First-principles data

compound; theory; remark; result
reaction of aqueous [LaF(H2O)8]2+ with F- to form [LaF2(H2O)6]+ and 2 H2O; ωB97M-V/SMD//B3LYP-D4 with 12 explicit outer waters; "this method missed its lab check; the method's mean absolute error on like measurements is 1.8 log units"; "common logarithm of the equilibrium binding constant at 25 °C 0.2; standard reaction Gibbs energy at 25 °C -1.1 kJ/mol"
substitution of H2O in [Mn(H2O)6]²⁺ by Cl⁻ to give [MnCl(H2O)5]⁺ in water; r²SCAN-D4/SMD//B3LYP-D4 with no outer waters; "the same calculation in ωB97M-V/SMD missed its lab check; the method's mean absolute error on like measurements is 8.8 log units"; common logarithm of the equilibrium binding constant at 25 °C 9.1